Computed values

gaseous SiCpMe2 (name: (cyclopentadienyl)dimethylsilicon) was studied in ωB97X-D3(BJ), where its min. Si-C distance (centre to ligand) equals 1.875 angstrom, its max. central atom-ligand distance d(Si-C) equals 3.570 angstrom, its ∠C–Si–C equals 111 degrees, its θ_min(C–Si–Cp) equals 87 degrees and its largest C–Si–Cp(centroid) angle equals 119 degrees.
Within ωB97X-D3(BJ), gaseous SiMe3(CF3)⁺ (doublet, cation of: trimethyl(trifluoromethyl)silane) is found to have a min. Si-C distance (centre to ligand) of 1.833 angstrom, a max. central atom-ligand distance d(Si-C) of 2.471 angstrom, a smallest C–Si–C valence angle of 96 degrees and a max. bond angle C-Si-C of 119 degrees.
Within ωB97X-D3(BJ), gaseous SiEt2Cl2⁺ (doublet, cation of: dichlorodiethylsilane) is found to have a min. Si-C distance (centre to ligand) of 1.843 angstrom, a max. central atom-ligand distance d(Si-C) of 2.145 angstrom, a central atom–ligand distance d(Si–Cl) of 1.993 angstrom, a ∠C–Si–C of 102 degrees, a smallest C–Si–Cl valence angle of 102 degrees and a ∠(C–Si–Cl)_max of 117 degrees.
Within ωB97X-D3(BJ), gaseous SiMe2(iPr)⁺ (singlet, cation of: isopropyldimethylsilicon) is found to have a min. Si-C distance (centre to ligand) of 1.826 angstrom, a max. central atom-ligand distance d(Si-C) of 1.833 angstrom, a smallest C–Si–C valence angle of 119 degrees and a max. bond angle C-Si-C of 121 degrees.
Within ωB97X-D3(BJ), gaseous SiCpMe (name: (cyclopentadienyl)(methyl)silicon) is found to have a min. Si-C distance (centre to ligand) of 1.917 angstrom, a max. central atom-ligand distance d(Si-C) of 2.983 angstrom and a C–Si–Cp(centroid) angle of 124 degrees.
gaseous SiCpMe3 (name: (cyclopentadienyl)trimethylsilane) was studied in ωB97X-D3(BJ), where its min. Si-C distance (centre to ligand) equals 1.873 angstrom, its max. central atom-ligand distance d(Si-C) equals 3.575 angstrom, its smallest C–Si–C valence angle equals 109 degrees, its max. bond angle C-Si-C equals 110 degrees, its θ_min(C–Si–Cp) equals 86 degrees and its largest C–Si–Cp(centroid) angle equals 119 degrees.
gaseous SiMe2(OtBu)⁻ (singlet, anion of: (tert-butoxo)dimethylsilicon) was studied in ωB97X-D3(BJ), where its min. Si-C distance (centre to ligand) equals 1.935 angstrom, its max. central atom-ligand distance d(Si-C) equals 1.946 angstrom, its Si-O internuclear distance equals 1.765 angstrom, its ∠C–Si–C equals 97 degrees, its smallest C–Si–O valence angle equals 95 degrees and its ∠(C–Si–O)_max equals 99 degrees.
gaseous SiMe2(tBu) (name: (tert-butyl)dimethylsilicon) was studied in ωB97X-D3(BJ), where its min. Si-C distance (centre to ligand) equals 1.883 angstrom, its max. central atom-ligand distance d(Si-C) equals 1.910 angstrom, its smallest C–Si–C valence angle equals 109 degrees and its max. bond angle C-Si-C equals 111 degrees.
gaseous Si(allyl)Me3⁺ (doublet, cation of: (allyl)trimethylsilane) was studied in ωB97X-D3(BJ), where its min. Si-C distance (centre to ligand) equals 1.847 angstrom, its max. central atom-ligand distance d(Si-C) equals 3.561 angstrom, its smallest C–Si–C valence angle equals 114 degrees, its max. bond angle C-Si-C equals 115 degrees, its smallest C-Si-allyl angle equals 87 degrees and its largest C-Si-allyl angle equals 125 degrees.
gaseous Si(allyl)F3 (name: (allyl)trifluorosilane) was studied in ωB97X-D3(BJ), where its min. Si-C distance (centre to ligand) equals 1.842 angstrom, its max. central atom-ligand distance d(Si-C) equals 3.711 angstrom, its central atom–ligand distance d(Si–F) equals 1.585 angstrom, its ∠F–Si–F equals 107 degrees, its smallest F-Si-allyl angle equals 94 degrees and its largest F-Si-allyl angle equals 137 degrees.
SiC (carborundum) in P6_3mc (4H, uniaxial compressive stress along [10-10]) was studied in r2SCAN, where its d_min(Si–C) at peak stress (neighbor pairs of the unstrained lattice) equals 1.78 angstrom and its maximum Si–C bond length at peak stress (bonds as defined in the unstrained crystal) equals 1.87 angstrom.
Within ωB97X-D3(BJ), gaseous SiMe2(vinyl)⁺ (singlet, cation of: dimethyl(vinyl)silicon) is found to have a min. Si-C distance (centre to ligand) of 1.800 angstrom, a max. central atom-ligand distance d(Si-C) of 1.823 angstrom, a smallest C–Si–C valence angle of 119 degrees and a max. bond angle C-Si-C of 121 degrees.
Within ωB97X-D3(BJ), gaseous Si(vinyl)4⁺ (doublet, rearranged, cation of: tetravinylsilane) is found to have a Si-C distance (min.) of 1.812 angstrom.
gaseous SiMe3(NHMe)⁺ (doublet, cation of: trimethyl(methylamino)silane) was studied in ωB97X-D3(BJ), where its min. Si-C distance (centre to ligand) equals 1.845 angstrom, its max. central atom-ligand distance d(Si-C) equals 1.851 angstrom, its Si-N internuclear distance equals 1.868 angstrom, its smallest C–Si–C valence angle equals 114 degrees, its max. bond angle C-Si-C equals 115 degrees and its smallest C–Si–N valence angle equals 103 degrees.
gaseous SiMe3(Me-amd) (Me-amd: N,N'-dimethylacetamidinato) was studied in PBE0-D3(BJ), where its shortest Si-C distance, centre to ligand equals 1.868 angstrom, its r_max(Si–C), central atom to ligand equals 1.880 angstrom, its shortest Si-N distance, centre to ligand equals 1.779 angstrom, its r_max(Si–N), central atom to ligand equals 2.770 angstrom, its intrinsic atomic orbital partial charge on the central silicon equals 1.28 e and its atoms-in-molecules (AIM) charge of the central Si atom equals 2.92 e.
gaseous SiMe2(NC4H8)⁻ (singlet, anion of: dimethyl(pyrrolidino)silicon) was studied in ωB97X-D3(BJ), where its min. Si-C distance (centre to ligand) equals 1.943 angstrom, its max. central atom-ligand distance d(Si-C) equals 1.956 angstrom, its Si-N internuclear distance equals 1.824 angstrom, its ∠C–Si–C equals 97 degrees, its smallest C–Si–N valence angle equals 99 degrees and its ∠(C–Si–N)_max equals 101 degrees.
gaseous SiMe2Ph⁻ (singlet, anion of: dimethyl(phenyl)silicon) was studied in ωB97X-D3(BJ), where its min. Si-C distance (centre to ligand) equals 1.936 angstrom, its max. central atom-ligand distance d(Si-C) equals 1.946 angstrom, its smallest C–Si–C valence angle equals 98 degrees and its max. bond angle C-Si-C equals 100 degrees.
gaseous SiMe3(OMe)⁺ (doublet, cation of: methoxytrimethylsilane) was studied in ωB97X-D3(BJ), where its min. Si-C distance (centre to ligand) equals 1.834 angstrom, its max. central atom-ligand distance d(Si-C) equals 2.165 angstrom, its Si-O internuclear distance equals 1.603 angstrom, its smallest C–Si–C valence angle equals 101 degrees, its max. bond angle C-Si-C equals 121 degrees and its smallest C–Si–O valence angle equals 96 degrees.
gaseous SiMe3Cl⁺ (doublet, cation of: chlorotrimethylsilane) was studied in ωB97X-D3(BJ), where its min. Si-C distance (centre to ligand) equals 1.832 angstrom, its max. central atom-ligand distance d(Si-C) equals 2.205 angstrom, its Si-Cl internuclear distance equals 1.999 angstrom, its smallest C–Si–C valence angle equals 101 degrees, its max. bond angle C-Si-C equals 121 degrees and its smallest C–Si–Cl valence angle equals 98 degrees.
Within ωB97X-D3(BJ), gaseous SiMe2Cl2⁺ (doublet, cation of: dichlorodimethylsilane) is found to have a min. Si-C distance (centre to ligand) of 1.834 angstrom, a max. central atom-ligand distance d(Si-C) of 2.194 angstrom, a central atom–ligand distance d(Si–Cl) of 1.985 angstrom, a ∠C–Si–C of 101 degrees, a smallest C–Si–Cl valence angle of 100 degrees and a ∠(C–Si–Cl)_max of 118 degrees.
gaseous SiMe3(NEt2)⁺ (doublet, cation of: (diethylamino)trimethylsilane) was studied in ωB97X-D3(BJ), where its min. Si-C distance (centre to ligand) equals 1.849 angstrom, its max. central atom-ligand distance d(Si-C) equals 1.854 angstrom, its Si-N internuclear distance equals 1.859 angstrom, its smallest C–Si–C valence angle equals 113 degrees, its max. bond angle C-Si-C equals 114 degrees and its smallest C–Si–N valence angle equals 103 degrees.